formula	symmetry	system	method	remark	result
clean Ru(0001) + 7.9 Cl/nm²	-	recoil ejection of Cl from the surface, kick along the outward normal to the Cl atom, which has 3 Cl-Ru bonds to the surface and is outermost, 0.76 nm² cell at 0 K, one trajectory after a recoil of 3.513 eV	r2SCAN molecular dynamics	-	force pulling the Cl back (at 13.79 fs) 1.90 eV/Å; force pulling the Cl back (at 26.2 fs) 1.60 eV/Å; force pulling the Cl back (at 44.26 fs) 1.11 eV/Å; force pulling the Cl back (at 66.78 fs) 0.68 eV/Å; force pulling the Cl back (at 88.73 fs) 0.30 eV/Å
gas-phase reaction GaMe2(nBu) → GaMe2 + nBu	-	-	ωB97M-V//PBE0-D3(BJ)	not checked against measurements	bond dissociation enthalpy at 298 K 301.5 kJ/mol; Gibbs energy of reaction at 298 K and 1 bar 243 kJ/mol; Gibbs energy of reaction at 500 K and 1 bar 202 kJ/mol; Gibbs energy of reaction at 700 K and 1 bar 162 kJ/mol
rutile SnO2	P42/mnm	point defect Be_Sn	r²SCAN	-	unpaired electrons (charge +2) 0.0; unpaired electrons (charge +1) 1; unpaired electrons (charge 0) 0.0; unpaired electrons (charge -1) 1; unpaired electrons (charge -2) 0.0
InGaZnO4 (amorphous, bare surface)	-	C atom (bonded to 2 H and C, and to O of the surface) of intact adsorbed C2H4, coverage 0.86 per nm²	r2SCAN ΔSCF on r2SCAN+rVV10 geometries	its lab check passed, but had no case like this; one small patch, and a learned potential made the glass; a bond of the surface opens	core-level C 1s binding energy (from the vacuum level of the adsorbate-free surface, calibrated to one measured line) 291.60 eV
sinoite (Si2N2O)	-	point defect V_Si, charge -1, spin 1/2, about C1 symmetry, nucleus: Si with 2 O at 1.66 to 1.81 Å and 3 N at 1.81 to 2.01 Å, part of the defect, 3.55 Å from the atom with the most spin	HSE06	this charge is never the stable one; the isotropic part lacks core polarization	isotropic ²⁹Si hyperfine coupling a 0.35 MHz; axial ²⁹Si hyperfine coupling b (A∥ = a + 2b) -0.31 MHz
vacant O site near the interface of orthorhombic-phase Hf0.5Zr0.5O2(100) on amorphous SiO2	-	5.7 Å into the amorphous SiO2 from interface 1, at a site bonded to 2 Si	HSE06	one site in one model; a metastable level; includes a wider rearrangement of the stack; not converged with the cell's size; this method missed its lab check; includes rebonding	vertical level above valence band of orthorhombic Hf0.5Zr0.5O2 (charge 0 to +1) 0.24 eV; relaxation energy after the vertical transition (charge 0 to +1) 2.75 eV; mass-weighted displacement ΔQ between the charge states (+1/0) 21.5 amu^½ Å
gas-phase dissociative ionization e⁻ + NbMe4 → NbMe3⁺ + CH3 + 2 e⁻	-	-	PBE0-D3(BJ)//ωB97X-D3(BJ)	not checked against measurements	thermochemical threshold energy at 0 K 9.19 eV
MoSi2	I4/mmm	freestanding 0.59-nm-thick (101)-oriented thin film, 6 atomic layers, both faces Si-terminated and cut 0.99 Å above the next Mo layer, with 7.4 O atoms/nm² adsorbed in an ordered layer on the top face, 300 K, current along [010]	PBEsol on rescaled r2SCAN geometries	not checked against measurements	ballistic conductance per width 5.07 G₀/nm; ballistic conductance per cross-sectional area 0.665 ×10¹⁵ S/m²; ratio to the bulk's ballistic conductance per area 5.65; ratio to the bulk's conductivity (at the same constant relaxation time) 2.80; ratio to the clean film's ballistic conductance (along the same crystal direction) 0.989